ZrAl4C4 in P-3m1
functional: r2SCAN, from the Fermi surface
mean plasma frequency: 0.72 eV

CeIr2Sn2 in P4/nmm
functional: r2SCAN
remark: the magnetic order is undecided
largest atomic moment: 0.98 μB
magnetisation: 0.00 T
size of the spin polarisation at Fermi level: 0.00 %
lead of parallel spins over the best other order: -1 meV per magnetic atom

CuScS2(10-13) slab in P3m1
functional: r2SCAN
surface energy: 0.60 J/m2

ZrCoGa in P-62m
functional: r2SCAN, quasi-harmonic to first order
mean linear thermal expansion at 300 K by r2SCAN: 10.04 10⁻⁶/K
mean linear thermal expansion from 300 to 1000 K by r2SCAN: 10.6 10⁻⁶/K
mean Grüneisen parameter at 300 K by r2SCAN: 1.67
thermal pressure coefficient at 300 K by r2SCAN: 4.25 MPa/K

AgZn2AlTe4 in I-42m
functional: r2SCAN
electron-phonon coupling λ with 0.1 holes per atom in r2SCAN: 0.41
logarithmic mean energy of the phonons that couple with 0.1 holes per atom in r2SCAN: 7.4 meV
superconducting temperature by anisotropic theory with 0.1 holes per atom in r2SCAN: 0.3 K
superconducting temperature with 0.1 holes per atom in r2SCAN: 0.3 K

CaNiSn2 in Cmcm
functional: r2SCAN
magnetic moment: 0.00 μB/atom

AcCuOS in P4/nmm
functional: HSE06
calculated least direct gap: 2.82 eV
calculated band gap with spin-orbit coupling: 2.78 eV

La6WO12 in R-3, temperature: 300
functional: HSE06
lattice thermal conductivity along c at 300 K by the Boltzmann equation in HSE06: 3.76 W/(m K)

SnTe3 in P21/m
functional: r2SCAN+rVV10
shear modulus: 17 GPa
Young's modulus: 40 GPa

Ba4O3 in Pm-3m
functional: optB86b-vdW
density: 5.84 g/cm³
energy above competing phases: 63 meV/atom
states at Fermi level: 0.34 per eV per atom

Cu2BeSiTe4 in I-4
functional: DD-RSH-CAM with spin-orbit coupling
calculated band gap: 1.26 eV

Sc3Fe7B2 in P63/mmc
functional: r2SCAN
bulk modulus: 147 GPa

Heusler Ni2TaGa
functional: r2SCAN
density: 11.77 g/cm³
energy above competing phases: 37 meV/atom
cohesive energy: 5.39 eV/atom
states at Fermi level: 0.48 per eV per atom

Cd2Ge3O8 in P4332
functional: r2SCAN
volume: 12.1 Å³/atom

Rh3HgPbS2 in R-3m
functional: Meep, on r2SCAN
wire-grid extinction ratio at 365 nm: 24.8 dB
wire-grid transmittance at 365 nm: 66 %

Ca3MgFe2(CO3)6 in P-1
functional: r2SCAN+U
volume: 10.9 Å³/atom

LaScSi(001) slab in I4/mmm
functional: r2SCAN
work function: 2.28 eV

Sc2Se3 in Fddd, (010) surface
functional: r2SCAN+rVV10
surface energy: 0.61 J/m2

NbMo3 in Fm-3m
functional: r2SCAN
density: 9.80 g/cm³
energy above competing phases: -1 meV/atom
cohesive energy: 5.92 eV/atom
states at Fermi level: 0.53 per eV per atom

Lu2Se2S in Immm
functional: strained cells' stresses (r2SCAN+rVV10)
longitudinal modulus, as AMSET was given it: 101 GPa

Zn2Fe7O12 in I41/amd, element: Fe
functional: r2SCAN, calibrated
isomer shift of ⁵⁷Fe: 0.54 mm/s

ScB3O6 in Ibam, temperature: 300
functional: Boltzmann equation in r2SCAN
mean lattice thermal conductivity in r2SCAN at 300 K: 7.03 W/(m K)
lattice thermal conductivity in its worst direction at 300 K by the Boltzmann equation in r2SCAN: 5.65 W/(m K)
ratio of the best direction's lattice thermal conductivity to the worst's at 300 K by the Boltzmann equation in r2SCAN: 1.69
mean width of the phonons, as a share of their frequency, at 300 K by the Boltzmann equation in r2SCAN: 2.00 %
share of the lattice thermal conductivity that is tunnelling between modes at 300 K by the Boltzmann equation in r2SCAN: 8.00 %

Sr3BiN(110) slab in Pm-3m
functional: r2SCAN+rVV10
remark: may be polar
surface energy: 1.39 J/m2

YCuOSe in P4/nmm
functional: Boltzmann equation in r2SCAN
mean width of the phonons, as a share of their frequency, at 300 K by the Boltzmann equation in r2SCAN: 13.05 %

Ti2Sn in P63/mmc
functional: r2SCAN+rVV10
bulk modulus: 120 GPa

Ba3InO in Imma
functional: r2SCAN
density: 5.40 g/cm³
energy above competing phases: -23 meV/atom
cohesive energy: 3.67 eV/atom
states at Fermi level: 0.68 per eV per atom

Pd8In2Te(001) slab in P4/mmm
functional: r2SCAN
work function: 4.99 eV

zircon-type NbBO4
functional: HSE06
calculated least direct gap: 4.27 eV
calculated band gap with spin-orbit coupling: 4.24 eV

Hf3TiO8 in P-1
functional: r2SCAN
lattice thermal conductivity along a at 300 K by the Boltzmann equation in r2SCAN: 4.42 W/(m K)
lattice thermal conductivity along b at 300 K by the Boltzmann equation in r2SCAN: 4.44 W/(m K)
lattice thermal conductivity along c at 300 K by the Boltzmann equation in r2SCAN: 4.80 W/(m K)
free path beyond which half of the heat is carried at 300 K by the Boltzmann equation in r2SCAN: 21.7 nm
mean lattice thermal conductivity with one isotope of each element at 300 K by the Boltzmann equation in r2SCAN: 4.55 W/(m K)
share of the heat-carrying phonons' scattering that is by four-phonon collisions at 300 K by the Boltzmann equation in r2SCAN: 9.5 %

Ag2BeSiSe4 in I-4
functional: AMSET (on HSE06's bands)
mobility of electrons in the photodiode: 304.6 cm²/(V s)
mobility of holes in the photodiode: 31.4 cm²/(V s)

Cs2Te3(010) slab in Cmc21
functional: r2SCAN+rVV10
surface energy: 0.25 J/m2

Mg4TeSe3 in P-43m, temperature: 300
functional: r2SCAN
lattice thermal conductivity along c at 300 K by the Boltzmann equation in r2SCAN: 14.84 W/(m K)